Task: estimate the detailed balance with unit sticking on RPBE//rev-vdW-DF2 result for IrI₃* on Si-terminated IrSi(011) (setting with b < a < c) (remark: the same calculation in rev-vdW-DF2 missed its lab check on binding energies).
Answer: log10 k_des (s⁻¹) at 200 °C -17.9, log10 k_des (s⁻¹) at 300 °C -11.5 and log10 k_des (s⁻¹) at 400 °C -7.1

Q: What does RPBE//rev-vdW-DF2 give for an adsorbed layer of SiCl on Si-terminated NiSi₂(111) (1.15 nm² cell) (remark: not checked against measurements; the surface itself rearranges)?
A: The average formation energy per adsorbate at a coverage of 6.9 nm⁻², relative to gas-phase SiH₄, HCl and H₂ is -0.59 eV and the average formation energy per adsorbate at a coverage of 7.8 nm⁻², relative to gas-phase SiH₄, HCl and H₂ is -0.53 eV.

Task: estimate the ωB97M-V//ωB97X-D3(BJ) result for the reaction POCl₂(g) + e⁻ → PCl₂(g) + O⁻(g) (remark: not checked against measurements).
Answer: thermodynamic threshold (T = 0 K) 3.31 eV

Q: What does HSE06 give for F adatom on free-standing monolayer InSe (remark: the same atoms are lower as another defect; such values missed their lab check)?
A: The (0/+) defect level above the top of the valence band is 1.31 eV, the (0/+) defect level below the bottom of the conduction band is 0.96 eV, the (+1/0) transition level referenced to vacuum is -5.12 eV, the (-/0) defect level above the top of the valence band is 1.42 eV, the (-/0) defect level below the bottom of the conduction band is 0.85 eV and the (0/-1) transition level referenced to vacuum is -5.02 eV.

Q: What does LAK + Boltzmann transport with a constant mean free path give for AsCNb₂ MAX phase (r2SCAN structure) (remark: the same calculation in r2SCAN missed its lab check)?
A: The apparent Hall density at T = 295 K based on the magnitude of the average RH is 7.14 ×10²² cm⁻³ and the μ_Hall/ℓ (T = 295 K, MFP ℓ in nm) is 0.685 cm²/Vs.

Task: estimate the r2SCAN molecular dynamics result for one impact of a neutral 4 eV Xe atom on bare Pt(111) (incident at 45° from the normal, on a line that passes 1.72 Å from Pt at the top and 1.99 Å from Pt at the top, slab at 0 K, depths below the host's highest atom, negative above it) (remark: one trajectory, not a mean).
Answer: depth coordinate of the projectile at time 1.3 fs -4.32 Å, depth coordinate of the projectile at time 27.2 fs -3.86 Å, depth coordinate of the projectile at time 53.7 fs -3.40 Å, depth coordinate of the projectile at time 80.2 fs -2.93 Å, depth coordinate of the projectile at time 107.3 fs -2.49 Å and depth coordinate of the projectile at time 136.7 fs -2.15 Å

Task: estimate the PBE0-D3(BJ)//ωB97X-D3(BJ) result for the gas-phase dissociative ionization e⁻ + GeHEt2 → GeEt2⁺ + H + 2 e⁻ (remark: not checked against measurements).
Answer: thermodynamic threshold (T = 0 K) 9.76 eV

Task: estimate the PBEsol ΔSCF on r2SCAN+rVV10 geometries result for a surface Ni atom (bonded to 4 Si, and to N of the adsorbate; level with the adsorbate-free surface's top heavy atom) beside reacted NF3 (split into N (on Ni and Si) and 3 × F (on Si)) on bare, unpassivated NiSi(010) (space group No. 62, Pnma setting, b shortest) (coverage 0.89 per nm²) (remark: its lab check passed, but had no case like this; the thin slab distorts; the surface is metastable, as it has a lower form; other products may be lower).
Answer: nickel 2p3/2 core-electron binding energy shift (ΔCEBE) from the same level in the substrate -0.96 eV

Q: What does BEEF-vdW on rescaled rev-vdW-DF2 geometries give for Cl in place of one Si atom 5.1 Å below the Si-terminated C49-TiSi2(021) surface (axes a < c < b) (remark: the same calculation in rev-vdW-DF2 missed its lab check on pure metals; the real surface would probably be partly covered by its own adatoms)?
A: The E_f(Cl_Si) vs. HCl(g) − 0.5 H₂(g) and solid Si is 2.93 eV.

Q: What does r2SCAN-D4//ωB97X-D3(BJ) give for gas-phase negative ion formation via e⁻ + PI₃ → PI₂⁻ + I (remark: not checked against measurements)?
A: The thermodynamic threshold (T = 0 K) is -0.08 eV.

Q: What does transition-state theory on optB88-vdW//r2SCAN+rVV10 give for the reaction C6H11O* + H2O → C6H12O + OH* at a full inhibitor layer of 3-hexyne (bound by hexyne + H* → C6H11*; 3.0 per nm²) on hydroxylated m-ZrO₂(1̄11) with 4.5 × 10¹⁴ bridging OH/cm² (1.33 nm² cell, gas at 10 Pa) (remark: r2SCAN+rVV10 missed its lab check on layers' densities and losses; the top comes before the co-reactant splits)?
A: The Arrhenius activation energy of the reaction from the adsorbed state at 250 °C is 1.51 eV, the log10(k/s⁻¹) from the adsorbed state at 250 °C is -1.6, the log10 kr (reverse reaction, kr in s⁻¹) at 250 °C is 5.5 and the log10 γ (γ = reaction probability per collision) at 250 °C is -8.1.

Q: What does r2SCAN give for an In atom (bonded to 5 O; 3.92 Å from the defect) at an O vacancy (charge 0; the missing O was bonded to 1 In and 2 Ga; nearest metals Ga at 1.7 Å, In at 2.0 Å, Ga at 2.1 Å, Ga at 3.0 Å and Zn at 3.3 Å) in amorphous InGaZnO₄ generated with a cooling rate of 270 K/ps (remark: not checked against measurements; a learned potential made the glass; with the core hole its sign may differ)?
A: The ΔEB(In 1s, initial state) with respect to the pristine-film In average is -0.04 eV and the defect-induced initial-state shift in the In 1s binding energy of the same atom is -0.06 eV.